Calculated properties

crystal & symmetry & theory & result \\
\hline
NaAgZr2F11 & P-1 & DFT-r2SCAN & electron density of states mass 7.7 m_e; effective density of conduction states at 300 K 5.4e+20 per cm³; distance to the next conduction band of its spin 4.20 eV; distance to the conduction bottom of the other spin 4.28 eV; hole mass 16 m_e; hole density of states mass 14 m_e \\
Rb2KGaSb2 & Ibam & r2SCAN+rVV10 shifted to the HSE06 gap & refractive index at 589 nm (along a) 3.31; refractive index at 589 nm (along b) 2.93; refractive index at 589 nm (along c) 3.43 \\
Hf4Rh7Ge6 & Im-3m & DFT-r2SCAN & shear modulus 95.6 GPa; Young's modulus 247 GPa; Poisson ratio 0.29; density 11.6 g/cm³; hydrostatic bulk modulus 196 GPa; universal anisotropy index 0.07 \\
MoPt & Amm2 & DFT-r2SCAN & electrons per atom (filled shells, Mo 4d) 5.2; band centre from the Fermi level (filled shells, Mo 4d) -2.69 eV; electrons per atom (filled shells, Pt 5d) 8.8; band centre from the Fermi level (filled shells, Pt 5d) -4.29 eV \\